[MACE-MPA-0 (machine-learned potential)] kingstonite (Rh3S4), Rh_S^{×} (site 2 of 4), S-rich environment, 42 atoms per supercell: E_form = 3.5 eV
[DFT-r2SCAN] Ca2LuO8Y3 (space group Cm, No. 8): formation energy per atom = -3.7 eV/atom
[DFT-HSE06] AcOPZn(100) (space group P4/nmm, No. 129), 10.2 Å thick film: average nearest-neighbor distance = 2.395 Å, geometric slab thickness excluding atomic radii = 8.287 Å, minimum atomic pair distance r_min = 2.328 Å
[DFT-PBEsol] Cs2MnSnTe4 (space group P-1, No. 2), Bi_Mn, 1/4 substitution (remark: doubtful: the moment doesn't fit the electron count, so bands are partly filled on this k-mesh): cell spin magnetic moment = 14.5 μB, largest local magnetic moment (spin contribution) = 4.255 μB
[vdW-DF3-opt2] Al3FeSi2Zr3(10-10) (space group P-62m, No. 189), 22.8 Å thick film (remark: doubtful: it includes the strain energy of another functional's geometry): surface formation energy = 1.7 J m⁻²
[DFT-r2SCAN] CuHfPd2 (space group I4/mmm, No. 139): formation energy per atom = -0.6 eV/atom
[SevenNet-0 (machine-learned potential)] AlCu4Hf (space group F-43m, No. 216), Ag_Cu, 1/16 substitution: ΔE_sub = 0.6 eV
[DFT-r2SCAN] AuPSr(11-20) (space group P6_3/mmc, No. 194), 4.3 Å thick film: electron affinity (EA) = 2.6 eV
[DFT-r2SCAN] CN7Nb3Ti5 (space group Cm, No. 8), W_Ti (site 3 of 4), 1/10 substitution: lattice constant a = 6.091 Å, b-axis lattice constant = 8.660 Å, c lattice constant = 6.124 Å, ⟨d_NN⟩ (dopant site, 6-fold coordination) = 2.180 Å, lattice volume change on a per-atom basis = 0.415 %
[HISS+SOC] BaNi2Si, film, in (100) orientation,, ~10 Å thick, outermost Ba replaced by Ca: calculated band gap = 0.0 eV
[DFT-r2SCAN] CuIr9V2 (space group P4/mmm, No. 123), neutral vanadium-on-copper antisite, periodic cell with 48 atoms: density of electronic states g(E) within roughly 0.4 eV on either side of the Fermi level = 0.716 states/eV per atom
[HISS+SOC] PdRh2(0001) (space group P-3m1, No. 164), 6.6 Å thick film: calculated band gap = 0.0 eV
[DFT-HSE06] HfTi4N (space group P-1), neutral Hf-on-Ti antisite (14-fold site), 36-atom cell, from the pure elements (remark: doubtful: it includes the strain energy of another functional's geometry): E_form = 0.3 eV
[DFT-HSE06] CdCu2SSe3Si(010) (space group Cm, No. 8), 11.9 Å thick film: surface formation energy = 0.5 J m⁻²
[PET-OMat-S (machine-learned potential)] Fe2CoSn3 (space group Cmmm): V/N = 18 A^3/atom
[DFT-PBEsol] Co2Ta (space group Fd-3m, No. 227), Sc_Ta, 1/8 substitution (remark: doubtful): cell spin magnetic moment = 5.719 μB